Simulation summary

- V6AuGe in Pm-3: DFT (r2SCAN) mean V Bader volume 11.9 Å3, mean Au Bader volume 22.4 Å3, mean Ge Bader volume 19.4 Å3